formula & symmetry & method & result \\
\hline
Fe3Co4Ge2 & P-3m1 & DFT (r2SCAN) & mean on site force constant (Fe) 170 N/m; mean on site force constant (Co) 166 N/m; mean on site force constant (Ge) 166 N/m \\
D019 Mn3Ga & P63/mmc & DFT (r2SCAN) & mean on site force constant (Mn) 100 N/m; mean on site force constant (Ga) 109 N/m \\
MnSnTe2 & R-3m & r2SCAN+rVV10 & mean on site force constant (Mn) 46 N/m; mean on site force constant (Sn) 48 N/m; mean on site force constant (Te) 60 N/m \\
GdScS3 & No. 62 & DFT (r2SCAN) & mean on site force constant (Gd) 111 N/m; mean on site force constant (Sc) 144 N/m; mean on site force constant (S) 112 N/m \\
Co8Al & No. 139 & DFT (r2SCAN) & mean on site force constant (Co) 164 N/m; mean on site force constant (Al) 151 N/m \\
Sr2SnN2 & No. 64 & DFT (r2SCAN) & mean on site force constant (Sr) 100 N/m; mean on site force constant (Sn) 206 N/m; mean on site force constant (N) 125 N/m \\
TiNiSi-type LaPtSn & - & DFT (r2SCAN) & mean on site force constant (La) 85 N/m; mean on site force constant (Pt) 78 N/m; mean on site force constant (Sn) 124 N/m \\
CaF2-type PtGa2 & - & DFT (r2SCAN) & mean on site force constant (Pt) 138 N/m; mean on site force constant (Ga) 99 N/m \\